Simulation summary

Calculations on the (110) facet of N2NbTa (space group Cmc21, no. 36) (4.1 Å thick layer) with PET-OMat-S (machine-learned potential) yield a surface formation energy of 2.55 J/m2.